First-principles data

Compound, Symmetry, System, Method, Remark, Result
amorphous 3:1:1 indium-gallium-zinc oxide, -, "In atom (bonded to 5 O and 1 H; to 6 O without the defect; 2.01 Å from the defect) at an O vacancy holding one H (charge -1; as H on metal; the missing O was bonded to 2 In and 1 Zn; nearest metals In at 1.6 Å, In at 2.1 Å, In at 2.2 Å, Zn at 2.6 Å and Zn at 3.1 Å)", DFT (r2SCAN), "not checked against measurements; a learned potential made the glass; it may ionize in a larger cell; metals trap two of the electrons, and in HSE06 such forms are almost never as stable as charge +1; without the cell's charged background, about 0.2 eV higher per unit of positive charge; with the core hole its sign may differ", initial-state In 1s core-level binding energy shift relative to the In average in the defect-free film 0.29 eV; initial-state In 1s core-level shift (CLS) from the same atom's binding energy in the pristine structure 0.83 eV
beta-Si3N4, P63/m, interstitial Zn, DFT (r2SCAN), -, Zn–N nearest-neighbour bond length for charge +2 2.21 Å; Zn–N nearest-neighbour bond length for charge -2 2.58 Å
"Pca21-phase HfO₂ in which Zr fills adjacent cation planes normal to b in turn, on 25% of the cation sites", -, "at zero stress, Hf₂₄Zr₈O₆₄ supercell without domain walls, tensor axes: 1 long axis, 3 along P (P = 0 in fluorite)", DFT (LDA), not checked against measurements, elastic modulus C11 426 GPa; elastic modulus C22 413 GPa; elastic modulus C33 395 GPa; elastic modulus C23 139 GPa; elastic modulus C13 134 GPa; elastic modulus C12 172 GPa
amorphous InGaZnO4, -, defect-free, HSE06 on r2SCAN geometries, "such values missed their lab check, which had only other elements; a learned potential made the glass", "site-averaged absolute QCC (C_Q) of In-115, mean across 8 quenched structures 211 MHz; average absolute indium-115 quadrupole coupling constant C_Q (smallest of 8 quenched samples) 194 MHz; upper end of the range of mean ¹¹⁵In C_Q magnitudes across 8 quenched samples 241 MHz; scatter (1σ) of the mean size of the quadrupole coupling C_Q of ¹¹⁵In (over 8 quenched samples) 16 MHz"